Calculated properties

1. C2/m SrBi₂O₄(100) covered by P2₁3 iron monosilicide (110): r2SCAN+rVV10 with HSE06 band edges barrier height for holes going from FeSi to SrBi₂O₄ 2.48 eV, barrier height for electrons going from SrBi₂O₄ to FeSi 0.40 eV
2. Co(0001) on YAlO3(100) (orthorhombic perovskite structure): r2SCAN+rVV10 with HSE06 band edges electron injection barrier 3.21 eV
3. P6₃/mmc gallium selenide (0001) deposited on P31c silicon nitride (101̄0): r2SCAN+rVV10 work of interfacial separation 0.49 J m-2, shortest film–substrate distance 2.56 angstrom, interface dipole potential -1.05 eV
4. strontium monosilicide/O-terminated diamond(110) interface: r2SCAN with HSE06 band edges (remark: this method failed its lab check) electron injection barrier 1.55 eV, hole injection barrier 3.74 eV